First-principles data

## Cu4GaO8Y3 [C2/m]
DFT (PBEsol) results
formation energy referenced to the P63/mmc phases of YCuO2 and GaCuO2: 65.72 meV per atom